Computed values

Crystal & Case & Method & Remark & Result \\
\hline
amorphous SiO2 on amorphous InGaZnO4 (model 2) & O vacancy with 2 N in place of 2 O beside it (charge 0; 2.6 Å into the amorphous InGaZnO4 from the interface; nearest its centre are Ga at 1.0 Å, N at 1.1 Å and N at 2.0 Å) in a stack & PBEsol on HSE06 geometries & atoms' shifts narrowly missed their lab check; one small model of the interface; includes a wider rearrangement of the stack; atoms move off their sites & change in O 1s binding energy on introducing the defect (initial-state model, single atom, higher in value of 2 kinds of site 3.5 Å from the defect centre) 0.33 eV; initial-state O 1s XPS shift produced by the defect at a single atomic site 3.6 Å from its center -0.26 eV; initial-state Ga 2p XPS shift produced by the defect at a single atomic site 3.7 Å from its center -0.16 eV; initial-state O 1s XPS shift produced by the defect at a single atomic site 4.0 Å from its center -0.71 eV; initial-state O 1s XPS shift produced by the defect at a single atomic site 4.2 Å from its center 0.21 eV; initial-state O 1s XPS shift produced by the defect at a single atomic site 4.3 Å from its center -0.05 eV \\
SiO$_2$ layer on the (110) surface of silicon & Si dangling bond (backed by three Si, a centre of the Pb family) with added F (charge 0; 0.1 Å into the Si from the interface; nearest its centre are F at 0.8 Å, Si at 0.8 Å and Si at 2.6 Å) in a stack & PBEsol on HSE06 geometries & atoms' shifts narrowly missed their lab check; one small model of the interface & defect-induced O 1s core-level binding energy shift (initial-state approximation, single atom at 3.3 Å from the defect centre, lower-valued of 2 groups there) -0.11 eV; change in O 1s binding energy on introducing the defect (initial-state model, single atom, higher in value of 2 kinds of site 3.3 Å from the defect centre) 0.01 eV; initial-state O 1s XPS shift produced by the defect at a single atomic site 3.5 Å from its center 0.01 eV; initial-state O 1s XPS shift produced by the defect at a single atomic site 3.6 Å from its center -0.08 eV; initial-state Si 2p XPS shift produced by the defect at a single atomic site 3.6 Å from its center -0.05 eV; defect-induced ΔE$_B$(Si 2p) (initial state, averaged over 2 atoms 3.7 Å from the defect center) -0.03 eV \\